Calculated properties

Calculations on the (112) surface of HfVSi [P4/nmm] with DFT-r2SCAN yield a γ_surf of 2.56 J/m^2.

Calculations on a β-bismuth monoiodide(401̄) slab with r2SCAN+rVV10 yield a γ_surf of 0.16 J/m^2.